Simulation summary

When the reaction MoI4(g) + 1/2 Si2H6(g) → Mo(s) + SiI4(g) + 3/2 H2(g) is calculated with optB88-vdW//rev-vdW-DF2 (remark: this method missed its lab check, putting depositions too far uphill), the electronic reaction energy is -1.53 eV, the reaction free energy with each gas at 1 bar (200 °C) is -1.89 eV, the reaction free energy with each gas at 1 bar (300 °C) is -1.95 eV and the reaction free energy with each gas at 1 bar (400 °C) is -2.02 eV.